First-principles data

r2SCAN+D3(BJ) run on ZrMo3S6Te2 [#156] finished: frequency of the lowest Γ-point optical mode (negative values denote imaginary frequencies) = 15.34 1/cm
DFT-PBEsol run on Ga2GeTe [#122], under an applied pressure of 4 GPa finished: frequency of the lowest Γ-point optical mode (negative values denote imaginary frequencies) = 43.81 1/cm
PBEsol+D3(BJ) run on MgHgS2 [I-42d] finished: frequency of the lowest Γ-point optical mode (negative values denote imaginary frequencies) = 24.55 1/cm
N12 run on Sr2SH2 [#139] finished: frequency of the lowest Γ-point optical mode (negative values denote imaginary frequencies) = 94.82 1/cm
DFT-PBEsol run on Sc3NiCu2 [Cmmm], at 6 GPa finished: frequency of the lowest Γ-point optical mode (negative values denote imaginary frequencies) = 46.56 1/cm
HSEsol run on RhPt2Sn [#123] finished: frequency of the lowest Γ-point optical mode (negative values denote imaginary frequencies) = 112.3 1/cm
DFT-PBEsol run on B2 cobalt monoaluminide, [001], [110] shear strain component = +3% finished: frequency of the lowest Γ-point optical mode (negative values denote imaginary frequencies) = 320.2 1/cm
MACE-MPA-0 (machine-learned potential) run on CoAl7 [#10] finished: frequency of the lowest Γ-point optical mode (negative values denote imaginary frequencies) = 53.85 1/cm
SevenNet-0 (machine-learned potential) run on ZrAg5O3 [#157] finished: frequency of the lowest Γ-point optical mode (negative values denote imaginary frequencies) = 41.30 1/cm
r2SCAN+D3(BJ) run on Zn2SnGeP4 [#82] finished: frequency of the lowest Γ-point optical mode (negative values denote imaginary frequencies) = 92.11 1/cm, mean high-frequency relative permittivity = 10.48, n_avg (long-wavelength limit, mean over directions) = 3.237
DFT (r2SCAN) run on MgCd3SeTe3 [P3m1], +1.5% uniaxial strain along [11-20] finished: frequency of the lowest Γ-point optical mode (negative values denote imaginary frequencies) = 24.72 1/cm
rVV10 run on CN2OS2 [#19], under an applied pressure of 4 GPa finished: frequency of the lowest Γ-point optical mode (negative values denote imaginary frequencies) = 66.61 1/cm